DFT results

Within r2SCAN, the (111) tetragonal La2MgO4 surface (space group P42/ncm) is found to have a surface formation energy of 1.06 J/m^2. the (211) cubic LiNbIr6 surface (space group Fm-3m) was studied in r2SCAN, where its surface formation energy equals 2.67 J/m^2. the (100) tetragonal Fe7Ni8Ga surface (space group I4/mmm) was studied in r2SCAN, where its surface formation energy equals 2.40 J/m^2. the (10-17) rhombohedral PbGeTe2 surface (space group R3m) was studied in r2SCAN, where its surface formation energy equals 0.22 J/m^2. Within r2SCAN, the (111) cubic Cu3Se2S2 surface (space group I213) is found to have a surface formation energy of 0.05 J/m^2. Within PBEsol, the (211) B2 CuBe surface is found to have a surface formation energy of 2.27 J/m^2. Within r2SCAN+rVV10, the (110) tetragonal Li2BeSnTe4 surface (space group I-4) is found to have a surface formation energy of 0.55 J/m^2. The (01-12) surface of LiCa2Pd3 (space group R-3m) was studied in r2SCAN, where its surface formation energy equals 0.94 J/m^2.